Simulation summary

methylated a-SiO₂ (SiOCH model) with 2.8 Si-CH₃ and 1.4 OH per nm², reaction O-H* + Ru(chd)(CO)3 → O-Ru(CO)3(chd·H)* (Ru(chd)(CO)3 = tricarbonyl(1,3-cyclohexadiene)ruthenium), 1.45 nm² cell, gas at 10 Pa by transition-state theory on ωB97M-V//r²SCAN+rVV10 (remark: r2SCAN+rVV10 missed its lab check on sticking probabilities; one patch of a glass that a learned potential made; the product can fall back, so it assumes a further step that takes 1 s; the slab may have a lower form) → common logarithm of the net per-site reaction rate in s⁻¹ at 150 °C, competition from other reactions ignored -11.3, common logarithm of the net per-site reaction rate in s⁻¹ at 250 °C, competition from other reactions ignored -12.1, common logarithm of the net per-site reaction rate in s⁻¹ at 350 °C, competition from other reactions ignored -12.7, common logarithm of the net per-site reaction rate in s⁻¹ at 450 °C, competition from other reactions ignored -13.1
β-Si₃N₄(0001) with 6.0 OH/nm² and 6.0 NH/nm², reaction N-H* + Hf(NMe2)4 → N-Hf(NMe2)3* + HNMe2 (Hf(NMe2)4 = tetrakis(dimethylamido)hafnium) at a full inhibitor layer of bis(dimethylamino)dimethylsilane (bound by SiMe2(NMe2)2 + H* → SiC4H12N* + C2H7N; 2.0 per nm²), 1.50 nm² cell, gas at 10 Pa by transition-state theory on HSE06-D3(BJ)//r²SCAN+rVV10 (remark: not checked against measurements; a surface atom is drawn up, over an unknown barrier; from a constrained structure, not a true saddle; other bonds change too; the final products' energy is unknown; the slab has a lower form; with estimated vibrations) → common logarithm of the net per-site reaction rate in s⁻¹ at 150 °C, competition from other reactions ignored -60.0, common logarithm of the net per-site reaction rate in s⁻¹ at 250 °C, competition from other reactions ignored -49.1, common logarithm of the net per-site reaction rate in s⁻¹ at 350 °C, competition from other reactions ignored -41.6
bare Ru(0001), reaction Ru(tmm)(CO)3 → Ru(tmm)(CO)2* + CO* (Ru(tmm)(CO)3 = tricarbonyl(trimethylenemethane)ruthenium) at a full inhibitor layer of 3-hexyne (bound by hexyne → C6H9* + ½ H2; 3.2 per nm²), less one molecule per cell,, 1.57 nm² cell, gas at 10 Pa by transition-state theory on r²SCAN+rVV10 (remark: not checked against measurements; from a constrained structure, not a true saddle; the inhibitors move aside, over an unknown barrier; the top may be a constrained point on the way into the layer; with estimated vibrations) → common logarithm of the net per-site reaction rate in s⁻¹ at 150 °C, competition from other reactions ignored -8.1, common logarithm of the net per-site reaction rate in s⁻¹ at 250 °C, competition from other reactions ignored -6.8, common logarithm of the net per-site reaction rate in s⁻¹ at 350 °C, competition from other reactions ignored -5.8